Calculated properties

gaseous AlHCl2, 10 Pa in N2 carrier gas at 100 Pa | unimolecular rate theory on PBE0-D3(BJ) (remark: the same calculation in ωB97M-V missed its lab check on main-group rates) | log10 of the total one-step unimolecular decomposition rate in s⁻¹ (100 °C) -25.6 | log10 of the total one-step unimolecular decomposition rate in s⁻¹ (200 °C) -17.8 | log10 of the total one-step unimolecular decomposition rate in s⁻¹ (300 °C) -12.7 | log10 of the total one-step unimolecular decomposition rate in s⁻¹ (400 °C) -9.2 | temperature at which the total one-step unimolecular decomposition rate reaches 0.01 s⁻¹ 795 °C
gaseous SiCl2(CH3)2, 10 Pa in N2 carrier gas at 100 Pa | unimolecular rate theory on ωB97M(2)//PBE0-D3(BJ) (remark: the same calculation in ωB97M-V missed its lab check on main-group rates; faster routes may be missing) | log10 of the total one-step unimolecular decomposition rate in s⁻¹ (100 °C) -32.3 | log10 of the total one-step unimolecular decomposition rate in s⁻¹ (200 °C) -22.6 | log10 of the total one-step unimolecular decomposition rate in s⁻¹ (300 °C) -16.2 | log10 of the total one-step unimolecular decomposition rate in s⁻¹ (400 °C) -11.5 | temperature at which the total one-step unimolecular decomposition rate reaches 0.01 s⁻¹ 730 °C
gaseous SiCl3OCH3, 10 Pa in N2 carrier gas at 100 Pa | unimolecular rate theory on CCSD(T)//PBE0-D3(BJ) (remark: the same calculation in ωB97M-V missed its lab check on main-group rates) | log10 of the total one-step unimolecular decomposition rate in s⁻¹ (100 °C) -36.1 | log10 of the total one-step unimolecular decomposition rate in s⁻¹ (200 °C) -25.7 | log10 of the total one-step unimolecular decomposition rate in s⁻¹ (300 °C) -18.6 | log10 of the total one-step unimolecular decomposition rate in s⁻¹ (400 °C) -13.3 | temperature at which the total one-step unimolecular decomposition rate reaches 0.01 s⁻¹ 770 °C
gaseous AlHF2, 10 Pa in N2 carrier gas at 100 Pa | unimolecular rate theory on CCSD(T)//PBE0-D3(BJ) (remark: the same calculation in ωB97M-V missed its lab check on main-group rates) | log10 of the total one-step unimolecular decomposition rate in s⁻¹ (100 °C) -32.1 | log10 of the total one-step unimolecular decomposition rate in s⁻¹ (200 °C) -22.8 | log10 of the total one-step unimolecular decomposition rate in s⁻¹ (300 °C) -16.8 | log10 of the total one-step unimolecular decomposition rate in s⁻¹ (400 °C) -12.7
gaseous Al(CH3CH2CH2CH2)(CH3)2, 10 Pa in 100 Pa of N2 | unimolecular rate theory on r²SCAN-D4//PBE0-D3(BJ) (remark: the same calculation in ωB97M-V missed its lab check on main-group rates) | log10 of the total one-step unimolecular decomposition rate in s⁻¹ (100 °C) -1.6 | log10 of the total one-step unimolecular decomposition rate in s⁻¹ (200 °C) 1.5 | log10 of the total one-step unimolecular decomposition rate in s⁻¹ (300 °C) 3.6 | log10 of the total one-step unimolecular decomposition rate in s⁻¹ (400 °C) 5.0 | temperature at which the total one-step unimolecular decomposition rate reaches 0.01 s⁻¹ 90 °C
gaseous SiCl(CH3)3, 10 Pa in 100 Pa of N2 | unimolecular rate theory on PBE0-D3(BJ) (remark: the same calculation in ωB97M-V missed its lab check on main-group rates; faster routes may be missing) | log10 of the total one-step unimolecular decomposition rate in s⁻¹ (100 °C) -28.3 | log10 of the total one-step unimolecular decomposition rate in s⁻¹ (200 °C) -19.0 | log10 of the total one-step unimolecular decomposition rate in s⁻¹ (300 °C) -13.3 | log10 of the total one-step unimolecular decomposition rate in s⁻¹ (400 °C) -9.2 | temperature at which the total one-step unimolecular decomposition rate reaches 0.01 s⁻¹ 660 °C
gaseous SiH3OCH(CH3)2, 10 Pa in N2 carrier gas at 100 Pa | unimolecular rate theory on PBE0-D3(BJ) (remark: the same calculation in ωB97M-V missed its lab check on main-group rates) | log10 of the total one-step unimolecular decomposition rate in s⁻¹ (100 °C) -20.6 | log10 of the total one-step unimolecular decomposition rate in s⁻¹ (200 °C) -13.4 | log10 of the total one-step unimolecular decomposition rate in s⁻¹ (300 °C) -8.7 | log10 of the total one-step unimolecular decomposition rate in s⁻¹ (400 °C) -5.3 | temperature at which the total one-step unimolecular decomposition rate reaches 0.01 s⁻¹ 535 °C
gaseous SiBr2(CH3)2, 10 Pa in N2 carrier gas at 100 Pa | unimolecular rate theory on r²SCAN-D4//PBE0-D3(BJ) (remark: the same calculation in ωB97M-V missed its lab check on main-group rates; faster routes may be missing) | log10 of the total one-step unimolecular decomposition rate in s⁻¹ (100 °C) -27.4 | log10 of the total one-step unimolecular decomposition rate in s⁻¹ (200 °C) -18.2 | log10 of the total one-step unimolecular decomposition rate in s⁻¹ (300 °C) -12.5 | log10 of the total one-step unimolecular decomposition rate in s⁻¹ (400 °C) -8.1 | temperature at which the total one-step unimolecular decomposition rate reaches 0.01 s⁻¹ 605 °C
gaseous Al(N(CH3)2)2(iPr-amd), 10 Pa in 100 Pa of N2, iPr-amd: N,N'-diisopropylacetamidinate | unimolecular rate theory on ωB97M-V//PBE0-D3(BJ) (remark: this method missed its lab check on main-group rates) | log10 of the total one-step unimolecular decomposition rate in s⁻¹ (100 °C) -13.8 | log10 of the total one-step unimolecular decomposition rate in s⁻¹ (200 °C) -7.8 | log10 of the total one-step unimolecular decomposition rate in s⁻¹ (300 °C) -4.3 | log10 of the total one-step unimolecular decomposition rate in s⁻¹ (400 °C) -1.9 | temperature at which the total one-step unimolecular decomposition rate reaches 0.01 s⁻¹ 395 °C
gaseous CH3C(CH3)C(CH3)CH3, 10 Pa in 100 Pa of N2 | unimolecular rate theory on ωB97M-V//PBE0-D3(BJ) (remark: this method missed its lab check on main-group rates; faster routes may be missing) | log10 of the total one-step unimolecular decomposition rate in s⁻¹ (100 °C) -24.6 | log10 of the total one-step unimolecular decomposition rate in s⁻¹ (200 °C) -16.7 | log10 of the total one-step unimolecular decomposition rate in s⁻¹ (300 °C) -11.5 | log10 of the total one-step unimolecular decomposition rate in s⁻¹ (400 °C) -7.9 | temperature at which the total one-step unimolecular decomposition rate reaches 0.01 s⁻¹ 650 °C
gaseous Al(Me-amd)(C2H5)2, 10 Pa in 100 Pa of N2, Me-amd: N,N'-dimethylacetamidinate | unimolecular rate theory on PBE0-D3(BJ) (remark: the same calculation in ωB97M-V missed its lab check on main-group rates) | log10 of the total one-step unimolecular decomposition rate in s⁻¹ (100 °C) -15.3 | log10 of the total one-step unimolecular decomposition rate in s⁻¹ (200 °C) -9.3 | log10 of the total one-step unimolecular decomposition rate in s⁻¹ (300 °C) -5.3 | log10 of the total one-step unimolecular decomposition rate in s⁻¹ (400 °C) -2.5 | temperature at which the total one-step unimolecular decomposition rate reaches 0.01 s⁻¹ 425 °C
gaseous Al(CH3O)(CH3)2, 10 Pa in N2 carrier gas at 100 Pa | unimolecular rate theory on PBE0-D3(BJ) (remark: the same calculation in ωB97M-V missed its lab check on main-group rates) | log10 of the total one-step unimolecular decomposition rate in s⁻¹ (100 °C) -14.8 | log10 of the total one-step unimolecular decomposition rate in s⁻¹ (200 °C) -8.6 | log10 of the total one-step unimolecular decomposition rate in s⁻¹ (300 °C) -4.7 | log10 of the total one-step unimolecular decomposition rate in s⁻¹ (400 °C) -2.0 | temperature at which the total one-step unimolecular decomposition rate reaches 0.01 s⁻¹ 400 °C
gaseous Zn(C2H5)(dmap), 10 Pa in 100 Pa of N2, dmap: 1-dimethylamino-2-propoxide | unimolecular rate theory on ωB97M-V//PBE0-D3(BJ) (remark: this method missed its lab check on main-group rates) | log10 of the total one-step unimolecular decomposition rate in s⁻¹ (100 °C) -7.1 | log10 of the total one-step unimolecular decomposition rate in s⁻¹ (200 °C) -2.8 | log10 of the total one-step unimolecular decomposition rate in s⁻¹ (300 °C) 0.1 | log10 of the total one-step unimolecular decomposition rate in s⁻¹ (400 °C) 2.1 | temperature at which the total one-step unimolecular decomposition rate reaches 0.01 s⁻¹ 225 °C
gaseous AlH2(CH3), 10 Pa in N2 carrier gas at 100 Pa | unimolecular rate theory on ωB97M(2)//PBE0-D3(BJ) (remark: the same calculation in ωB97M-V missed its lab check on main-group rates) | log10 of the total one-step unimolecular decomposition rate in s⁻¹ (100 °C) -28.7 | log10 of the total one-step unimolecular decomposition rate in s⁻¹ (200 °C) -19.8 | log10 of the total one-step unimolecular decomposition rate in s⁻¹ (300 °C) -14.0 | log10 of the total one-step unimolecular decomposition rate in s⁻¹ (400 °C) -9.9 | temperature at which the total one-step unimolecular decomposition rate reaches 0.01 s⁻¹ 730 °C
gaseous Co(iPr-amd)2, 10 Pa in 100 Pa of N2, iPr-amd: N,N'-diisopropylacetamidinate | unimolecular rate theory on ωB97M(2)//PBE0-D3(BJ) (remark: the same calculation in ωB97M-V missed its lab check on main-group rates) | log10 of the total one-step unimolecular decomposition rate in s⁻¹ (100 °C) -14.0 | log10 of the total one-step unimolecular decomposition rate in s⁻¹ (200 °C) -6.5 | log10 of the total one-step unimolecular decomposition rate in s⁻¹ (300 °C) -2.5 | log10 of the total one-step unimolecular decomposition rate in s⁻¹ (400 °C) -0.2 | temperature at which the total one-step unimolecular decomposition rate reaches 0.01 s⁻¹ 315 °C
gaseous CH2F2, 10 Pa in N2 carrier gas at 100 Pa | unimolecular rate theory on CCSD(T)//PBE0-D3(BJ) (remark: the same calculation in ωB97M-V missed its lab check on main-group rates) | log10 of the total one-step unimolecular decomposition rate in s⁻¹ (100 °C) -33.1 | log10 of the total one-step unimolecular decomposition rate in s⁻¹ (200 °C) -23.4 | log10 of the total one-step unimolecular decomposition rate in s⁻¹ (300 °C) -17.2 | log10 of the total one-step unimolecular decomposition rate in s⁻¹ (400 °C) -12.8
gaseous Al(CH3CH(CH2)CH3)2(MeCp), 10 Pa in N2 carrier gas at 100 Pa | unimolecular rate theory on r²SCAN-D4//PBE0-D3(BJ) (remark: the same calculation in ωB97M-V missed its lab check on main-group rates) | log10 of the total one-step unimolecular decomposition rate in s⁻¹ (100 °C) -4.1 | log10 of the total one-step unimolecular decomposition rate in s⁻¹ (200 °C) -0.5 | log10 of the total one-step unimolecular decomposition rate in s⁻¹ (300 °C) 1.9 | log10 of the total one-step unimolecular decomposition rate in s⁻¹ (400 °C) 3.6 | temperature at which the total one-step unimolecular decomposition rate reaches 0.01 s⁻¹ 155 °C
gaseous Nb(CH3O)5, 10 Pa in 100 Pa of N2 | unimolecular rate theory on r²SCAN-D4//PBE0-D3(BJ) (remark: the same calculation in ωB97M-V missed its lab check on main-group rates; faster routes may be missing) | log10 of the total one-step unimolecular decomposition rate in s⁻¹ (100 °C) -12.5 | log10 of the total one-step unimolecular decomposition rate in s⁻¹ (200 °C) -6.2 | log10 of the total one-step unimolecular decomposition rate in s⁻¹ (300 °C) -2.9 | log10 of the total one-step unimolecular decomposition rate in s⁻¹ (400 °C) -0.6 | temperature at which the total one-step unimolecular decomposition rate reaches 0.01 s⁻¹ 335 °C
gaseous AlH2Cl, 10 Pa in N2 carrier gas at 100 Pa | unimolecular rate theory on CCSD(T)//PBE0-D3(BJ) (remark: the same calculation in ωB97M-V missed its lab check on main-group rates) | log10 of the total one-step unimolecular decomposition rate in s⁻¹ (100 °C) -30.4 | log10 of the total one-step unimolecular decomposition rate in s⁻¹ (200 °C) -21.5 | log10 of the total one-step unimolecular decomposition rate in s⁻¹ (300 °C) -15.8 | log10 of the total one-step unimolecular decomposition rate in s⁻¹ (400 °C) -11.8
gaseous Zr(CH3O)(MeCp)2(CH3), 10 Pa in 100 Pa of N2 | unimolecular rate theory on ωB97M-V//PBE0-D3(BJ) (remark: this method missed its lab check on main-group rates) | log10 of the total one-step unimolecular decomposition rate in s⁻¹ (100 °C) -8.8 | log10 of the total one-step unimolecular decomposition rate in s⁻¹ (200 °C) -4.4 | log10 of the total one-step unimolecular decomposition rate in s⁻¹ (300 °C) -1.5 | log10 of the total one-step unimolecular decomposition rate in s⁻¹ (400 °C) 0.6 | temperature at which the total one-step unimolecular decomposition rate reaches 0.01 s⁻¹ 280 °C
gaseous SiH2I2, 10 Pa in N2 carrier gas at 100 Pa | unimolecular rate theory on PBE0-D3(BJ) (remark: the same calculation in ωB97M-V missed its lab check on main-group rates) | log10 of the total one-step unimolecular decomposition rate in s⁻¹ (100 °C) -21.7 | log10 of the total one-step unimolecular decomposition rate in s⁻¹ (200 °C) -14.3 | log10 of the total one-step unimolecular decomposition rate in s⁻¹ (300 °C) -9.5 | log10 of the total one-step unimolecular decomposition rate in s⁻¹ (400 °C) -6.2 | temperature at which the total one-step unimolecular decomposition rate reaches 0.01 s⁻¹ 605 °C
gaseous Zr(CH3)2Cp2, 10 Pa in 100 Pa of N2 | unimolecular rate theory on r²SCAN-D4//PBE0-D3(BJ) (remark: the same calculation in ωB97M-V missed its lab check on main-group rates; faster routes may be missing) | log10 of the total one-step unimolecular decomposition rate in s⁻¹ (100 °C) -8.9 | log10 of the total one-step unimolecular decomposition rate in s⁻¹ (200 °C) -4.4 | log10 of the total one-step unimolecular decomposition rate in s⁻¹ (300 °C) -1.5 | log10 of the total one-step unimolecular decomposition rate in s⁻¹ (400 °C) 0.7 | temperature at which the total one-step unimolecular decomposition rate reaches 0.01 s⁻¹ 280 °C
gaseous Al(dmap)(CH3)2, 10 Pa in 100 Pa of N2, dmap: 1-dimethylamino-2-propoxide | unimolecular rate theory on r²SCAN-D4//PBE0-D3(BJ) (remark: the same calculation in ωB97M-V missed its lab check on main-group rates) | log10 of the total one-step unimolecular decomposition rate in s⁻¹ (100 °C) -18.5 | log10 of the total one-step unimolecular decomposition rate in s⁻¹ (200 °C) -11.0 | log10 of the total one-step unimolecular decomposition rate in s⁻¹ (300 °C) -5.7 | log10 of the total one-step unimolecular decomposition rate in s⁻¹ (400 °C) -2.0 | temperature at which the total one-step unimolecular decomposition rate reaches 0.01 s⁻¹ 400 °C
gaseous Al(CH3CH(CH2)CH3)2(EtCp), 10 Pa in 100 Pa of N2 | unimolecular rate theory on ωB97M-V//PBE0-D3(BJ) (remark: this method missed its lab check on main-group rates) | log10 of the total one-step unimolecular decomposition rate in s⁻¹ (100 °C) -7.3 | log10 of the total one-step unimolecular decomposition rate in s⁻¹ (200 °C) -2.9 | log10 of the total one-step unimolecular decomposition rate in s⁻¹ (300 °C) 0.0 | log10 of the total one-step unimolecular decomposition rate in s⁻¹ (400 °C) 2.0 | temperature at which the total one-step unimolecular decomposition rate reaches 0.01 s⁻¹ 230 °C